Calculated properties

[HSE06+D3(BJ)] BaRuAs (P4/nmm, No. 129): calculated electronic band gap = 0.00 eV
[sX-LDA] K5PtCuO2 (P4/mmm), on the lattice of K5PtAuO2: calculated electronic band gap = 0.83 eV
[rVV10] C₆H₄BCl₃N₂Te (C2/m, No. 12): calculated electronic band gap = 1.12 eV
[SCAN0] AuGaS₂ (I-42d, No. 122), same cell size and shape as AgGaS₂: calculated electronic band gap = 1.76 eV
[HSE06] FeRu₄CoAl₆ (Amm2, No. 38) (remark: not the ground state): calculated electronic band gap = 0.00 eV
[PBE0-1/3] C₄H₇BrINTe₂ (Cc, No. 9), uniaxial [001] strain of +1%: calculated electronic band gap = 4.03 eV
[PBEsol] V₄Mo₃Ru (P4/mmm, No. 123): calculated electronic band gap = 0.00 eV
[PBEsol] sodium aluminum fluoride (I4/mmm, No. 139), at p = 10 GPa: calculated electronic band gap = 5.63 eV
[r2SCAN] TaPt₆Ga (P4/mmm, No. 123): calculated electronic band gap = 0.00 eV
[PBEsol] La₂Ni₄ZnGa₃ (P-4m2, No. 115), uniaxial [110] strain of +1.2%: calculated electronic band gap = 0.00 eV
[HSE06] CdTiTeO₆ (P312, No. 149): calculated electronic band gap = 3.72 eV
[PBEsol] indium(III) oxide (C2/m, No. 12): calculated electronic band gap = 0.54 eV [experimental value: In2O3 (cubic, Ia-3): band gap = 2.8 eV (direct)]